DFT results

formula	case	functional	remark	log10 of the rate constant in s⁻¹ (200 °C)	log10 of the rate constant in s⁻¹ (300 °C)	log10 of the rate constant in s⁻¹ (400 °C)
inward diffusion of N at the Si-terminated C49-TiSi2(021) surface	axes a < c < b, 1.2 N atoms/nm², from its most stable site on the surface to that up to 2.37 Å deep	r2SCAN+rVV10 + harmonic transition-state theory on rescaled rev-vdW-DF2 geometries and vibrations	not checked against measurements; the real surface would probably be partly covered by its own adatoms	-14.9	-10.0	-6.6
H diffusion into the Al-terminated NiAl(100) surface	7 H per cell (10.6 nm⁻²), the most weakly adsorbed one diffusing from its most stable surface site to the most stable site within 2.15 Å depth while the others stay on the surface, no tunneling	r2SCAN+rVV10 + harmonic transition-state theory on rescaled rev-vdW-DF2 geometries and vibrations	not checked against measurements	5.0	6.3	7.3